Y₂Sc₃(110) (I4/mmm) (7.1 Å thin film) was studied in HSE06 (remark: doubtful: it includes the strain energy of another functional's geometry), where its surface energy per unit area equals 1.06 J/m².
TaS₂ (Cmcm) was studied in rev-vdW-DF2, where its density of states N(E) averaged over approximately EF ± 0.4 eV equals 0.641 states/eV per atom.
The V_Pt× defect (site 3 of 4) in Hf₂Pt₉Bi (P4/mmm) (supercell size: 24 atoms, reference: pure elements) was studied in OFR2 (remark: doubtful: it includes the strain energy of another functional's geometry), where its defect formation energy equals 2.08 eV.
Within LDA, a neutral P-on-S antisite in a sheet of YZnPS (32-atom cell, from the pure elements) (remark: doubtful: it includes the strain energy of another functional's geometry) is found to have a defect formation energy of 3.37 eV.
Within GGA-PBEsol, the (100) surface of Ca2AsH (P4/nmm) (10.9 Å film) is found to have a calculated E_gap of 0.97 eV.
LaAuS₂(010) (C2/m) (4.6 Å thin film) was studied in PBEsol+D3(BJ), where its ionisation energy equals 5.45 eV.
Within HSE06, Hf₄Sb₂AsP(11-20) (P-3m1) (9.5 Å thin film) is found to have a calculated E_gap of 0.00 eV.
Within r²SCAN, Hg substituting for B in K2LiBO3 (C2) (1 in 4) is found to have a cell parameter a of 8.710 Å, a cell length b of 6.415 Å, a unit-cell parameter c of 7.595 Å and a per-atom volume change ΔV/V0 of 9.458 %.
Within r2SCAN+D3(BJ)-ATM, Sc₆Sn₂N(111) (Fm-3m) (5.1 Å thin film) is found to have a calculated E_gap of 0.00 eV.
Rh₇Al₃ (C2/m) was studied in PET-MAD-S 1.6 (machine-learned potential) (remark: without LO-TO splitting), where its highest phonon wavenumber at q = 0 (without LO–TO splitting) equals 357 cm-1.
In experiments on undoped Cu2ZnSiSe4 (wurtz-stannite, Pmn21), the band gap is 2.2 eV (300 K, indirect). Within LDA, the Pb_Si defect in orthorhombic Cu₂ZnSiSe₄ (site fraction 1/4) is found to have a calculated widest gap in the density of states around EF of 0.463 eV and a calculated gap between the highest occupied and lowest unoccupied levels of 0.017 eV.
Within GGA-PBEsol, Pb₄S₂SeTe (C2) is found to have a calculated gap between the highest occupied and lowest unoccupied levels of 0.141 eV and a calculated widest gap in the density of states around EF of 0.469 eV.
Within r2SCAN-L, SrMo₈C₉ (R3m) (small pair separation) (remark: doubtful: it includes the strain energy of another functional's geometry) is found to have an E(pair) − E(isolated defects) of -3.299 eV.
In experiments on InGaO3 (β-Ga2O3 type, C2/m), the band gap is 3.3 eV (approximate). Within DD-PBE0, hexagonal InGaO₃ (P6₃/mmc) is found to have a calculated widest gap in the density of states around EF of 3.635 eV and a calculated gap between the highest occupied and lowest unoccupied levels of 3.635 eV.
Within GGA-PBEsol, Pb2SeTe (Pmn21) is found to have a cell parameter a of 4.437 Å, a cell length b of 12.56 Å and a unit-cell parameter c of 4.452 Å.
A neutral Sn vacancy (4-fold site) in SnSi3C (Cm) (30-atom cell, from the pure elements) was studied in TPSS (remark: doubtful: it includes the strain energy of another functional's geometry), where its defect formation energy equals -0.76 eV.